* bond-breaking step CH3OH* → CH2OH* + H* on iodine-precovered molybdenum (110), 6.2 I nm⁻², 1.12 nm² cell: harmonic transition-state theory on RPBE//rev-vdW-DF2 log₁₀(k_−1/s⁻¹), reverse step, per site with θ = 1 for each reacting adsorbate, T = 300 °C 5.1, log10 γ (reaction probability per gas-phase collision with the surface, no blocking by the layer, 300 °C) -18.9